{"formula": "MgPd3P", "sg": "P-1", "case": "neutral Pd-on-P antisite, 30-atom cell", "xc": "r2SCAN+rVV10", "average DOS within approximately ±0.4 eV of the Fermi level [states/eV per atom]": 0.389}
{"formula": "CaCuBN", "sg": "No. 129", "case": "substitutional Pb impurity at the Ca site, 1 in 8", "xc": "HSE06", "average DOS within approximately ±0.4 eV of the Fermi level [states/eV per atom]": 0.216}
{"formula": "Zr5Ir3", "sg": "P63/mcm", "xc": "MS-PBEl", "average DOS within approximately ±0.4 eV of the Fermi level [states/eV per atom]": 0.847}
{"formula": "La4Ni3Bi8", "sg": "No. 115", "xc": "PBEsol", "average DOS within approximately ±0.4 eV of the Fermi level [states/eV per atom]": 0.685}
{"formula": "Mn2FeSn", "sg": "No. 216", "case": "neutral Fe-on-Mn antisite (next to 4 Fe and 4 Mn), 32-atom cell", "xc": "PBEsol", "remark": "doubtful", "average DOS within approximately ±0.4 eV of the Fermi level [states/eV per atom]": 0.808, "spin polarisation near the Fermi level [%]": 43.01, "M_tot per cell [μB]": 17.11, "highest spin magnetic moment among all atomic sites [μB]": 2.816}
{"formula": "Mg2ScSn", "sg": "No. 123", "case": "substitutional Sb impurity at the Sn site, 1 in 8", "xc": "PBEsol", "average DOS within approximately ±0.4 eV of the Fermi level [states/eV per atom]": 0.423}
{"formula": "ZrPd2", "sg": "No. 139", "case": "neutral Zr-on-Pd antisite, 27-atom cell", "xc": "vdW-DF-C09", "average DOS within approximately ±0.4 eV of the Fermi level [states/eV per atom]": 0.571}
{"formula": "BaGaP2O8", "sg": "No. 147", "case": "substitutional Sb impurity at the P site, 1 in 6", "xc": "OFR2", "average DOS within approximately ±0.4 eV of the Fermi level [states/eV per atom]": 0.695}
{"formula": "Mg14ZrNi", "sg": "No. 187", "xc": "LDA", "average DOS within approximately ±0.4 eV of the Fermi level [states/eV per atom]": 0.505}
{"formula": "WIr2Pd", "sg": "No. 187", "case": "under +0.75% of biaxial strain in the (0001) plane", "xc": "LDA", "average DOS within approximately ±0.4 eV of the Fermi level [states/eV per atom]": 0.764}
{"formula": "Ta2WMoC4", "sg": "No. 156", "case": "neutral Ta-on-W antisite, 32-atom cell", "xc": "PBEsol", "average DOS within approximately ±0.4 eV of the Fermi level [states/eV per atom]": 0.530}
{"formula": "TaMo3S7Te", "sg": "No. 156", "case": "neutral S vacancy (site 1 of 7), 36-atom cell", "xc": "optB88-vdW", "average DOS within approximately ±0.4 eV of the Fermi level [states/eV per atom]": 0.157}
{"formula": "Ti2Ta2Ru3Cu", "sg": "No. 160", "xc": "PBEsol", "average DOS within approximately ±0.4 eV of the Fermi level [states/eV per atom]": 0.757}
{"formula": "Ca3Pd2As4", "sg": "No. 12", "case": "neutral Ca vacancy (site 1 of 2), 36-atom cell", "xc": "rev-vdW-DF2", "remark": "doubtful", "average DOS within approximately ±0.4 eV of the Fermi level [states/eV per atom]": 0.392}
{"formula": "Y3GaSi3", "sg": "Imm2", "xc": "PBEsol", "average DOS within approximately ±0.4 eV of the Fermi level [states/eV per atom]": 0.452}
{"formula": "elemental chromium", "sg": "No. 229", "xc": "PBEsol", "average DOS within approximately ±0.4 eV of the Fermi level [states/eV per atom]": 0.768}